First-principles data

- In3ZnAsTe4 (P1, No. 1), P1 order with 39% unlike pairs: PET-OMat-S (machine-learned potential) ΔE relative to the P1 ordered structure (50% unlike pairs) 7.269 meV/atom
- In3ZnAsSe4 (P1, No. 1), P1 order with 44% unlike pairs: LAK (remark: doubtful: it includes the strain energy of another functional's geometry) ΔE relative to the P1 ordered structure (50% unlike pairs) 4.952 meV/atom
- ZnGa2SeTe3 (C2): DFT (PBEsol) ΔE relative to the P1 ordered structure (50% unlike pairs) -0.873 meV/atom
- MgGa2Se3Te (P1), P1 order with 42% unlike pairs: SCAN0 (remark: doubtful: it includes the strain energy of another functional's geometry) ΔE relative to the P1 ordered structure (50% unlike pairs) 3.782 meV/atom
- Au2BaSiS3Se (C2, No. 5), C2 order with 40% unlike pairs: DFT-LDA (remark: doubtful: it includes the strain energy of another functional's geometry) ΔE relative to the P1 ordered structure (50% unlike pairs) -2.042 meV/atom
- Cs3FrH4O4 (P1, No. 1), P1 order with 45% unlike pairs: hybrid DFT (HSE06) ΔE relative to the P1 ordered structure (50% unlike pairs) -0.238 meV/atom
- Ni2BrCl3 (P-1, No. 2), P-1 order with 43% unlike pairs: rVV10 (remark: doubtful: it relaxed to a cell whose proportions differ from the given one's by over 8%) ΔE relative to the P1 ordered structure (50% unlike pairs) 2.979 meV/atom
- intermetallic Cu3AgAl3 (P1, No. 1), P1 order with 42% unlike pairs: DFT-LDA (remark: doubtful: it includes the strain energy of another functional's geometry) ΔE relative to the P1 ordered structure (50% unlike pairs) 3.116 meV/atom